First-principles data

Calculations on a 2D slab of hafnium diselenide (HfSe2) (+1.6% biaxial strain in its plane) with HSE06@PBE yield a valence band maximum below the vacuum level of 6.04 eV.
With PBEsol, we obtain for ordered Hf0.5Zr0.5O2 (#65) (remark: without LO-TO splitting) a maximum zone-center phonon frequency (no LO-TO splitting) of 784 1/cm.
With MACE-MPA-0 (machine-learned potential), we obtain for ordered PdNiSi0.5Ge1.5 (#6) a volume of 14.6 A^3/atom.
Calculations on ordered Cd0.75Mg0.25S0.5Se0.5 (#156) with PBE yield a lowest optical phonon frequency at Γ (imaginary shown as negative) of 31.88 1/cm.
Calculations on ordered In0.125Ga0.75Al0.125N (#8) with PET-OMAD-S (machine-learned potential) yield a volume of 11.8 A^3/atom.
With MACE-MPA-0 (machine-learned potential), we obtain for SrPbTi2O6 (#107) a volume of 12.7 A^3/atom.
Calculations on barium carbide (BaC2) (#139) (on the lattice of CaC2) with PBEsol yield a Fermi velocity averaged over the Fermi surface of 3.229 10⁵ m/s.
Calculations on Na2PF (#143) (-1.5% uniaxial strain along [0001]) with PBEsol yield an a of 6.591 Å, a lattice parameter c of 5.933 Å, a mass density of 2.142 g/cm^3, an average distance from each atom to its closest neighbor of 2.183 Å, a shortest P–neighbor distance in the first coordination shell of 1.897 Å and a d_max from P to its first coordination shell of 2.078 Å.
With PBEsol, we obtain for C15 TaV2 an electronic density of states near the Fermi level (within about 0.2 eV) of 1.295 states/eV per atom.
With PBE, we obtain for LiSAF (LiSrAlF6) (#163) (on the lattice of LiCaAlF6) an average distance from each atom to its closest neighbor of 1.895 Å and an average Sr-site bond length (6 nearest neighbors) of 2.378 Å.
Calculations on CdCuO2 (#160) with PBE (remark: doubtful) yield a magnetization M of 0.14 μ_B/atom.
With PBE, we obtain for AuGaTe2 (P4/nmm) an electronic density of states near the Fermi level (within about 0.2 eV) of 0.416 states/eV per atom.
Calculations on AuBr (P42/ncm) with GW (G0W0 from PBE) yield a calculated direct band gap of 2.592 eV.
With PBE, we obtain for magnesium metasilicate (MgSiO3) (#155) an electron effective mass of 0.39 m_0.
With LDA, we obtain for ZnGeN2 (P-6m2) an electronic density of states near the Fermi level (within about 0.2 eV) of 0.337 states/eV per atom.
Calculations on CoAuAg2 (#25) (no spin) with LDA (remark: doubtful: it includes the strain energy of another functional's geometry) yield an energy relative to the ferromagnetically initialized state of 200.5 meV per Co atom.